In2BiSbS4 (P2/m) by PBEsol → calculated band gap 0.00 eV
Ta2CO (P4/mmm, No. 123) by rev-vdW-DF2 → calculated band gap 0.00 eV
CuAu2AsS4 (I-42m, No. 121) by HSE06 (remark: doubtful) → calculated band gap 0.25 eV
CdZn3Te4 (P-4m2, No. 115), +1.6% biaxial strain in the (001) plane by HSE06 → calculated band gap 1.90 eV
Sc3Sb2 (R-3m, No. 166), on the lattice of Sc3Bi2 by r2SCAN-L → calculated band gap 0.00 eV
CdHg2Zn2Se5 (Imm2, No. 44) by r2SCAN0 → calculated band gap 1.70 eV
MoS2 (P42/mnm) by LDA → calculated band gap 0.00 eV
B19 CdAu (Pmma, No. 51) by r2SCAN+SOC → calculated band gap 0.00 eV
C (R-3m, No. 166), +3.6% uniaxial strain along [0001] by SCAN+rVV10 → calculated band gap 0.00 eV [expt.: unstrained C (diamond, Fd-3m): band gap 5.5 eV (300 K)]
chalcopyrite CuBSe2 (I-42d, No. 122), -3% biaxial strain in the (100) plane by LDA → calculated band gap 1.13 eV
Bi2VSbO8 (I-4, No. 82), at 5 GPa by HSE06 → calculated band gap 3.57 eV
Li2ZnSnTe4 (I-42m, No. 121) by HSE06 → calculated band gap 1.33 eV
Ga6AlAsSb6 (Imm2, No. 44), +1% uniaxial strain along [100], other dimensions held by r2SCAN+SOC → calculated band gap 0.35 eV
CsNaSe (P4/nmm, No. 129) by B1WC → calculated band gap 3.02 eV
Mo2PtAu (Cmmm) by r2SCAN → calculated band gap 0.00 eV
CdHg2ZnS4 (Cm, No. 8), -1.5% uniaxial strain along [100] by GW (G₀W₀@HSE06) → calculated band gap 1.51 eV